Si2CGe (space group P63mc), N dopant on a C site, sublattice concentration 1/8 / revTPSS / electronic density of states near the Fermi level (within about 0.4 eV) 0.209 states/eV per atom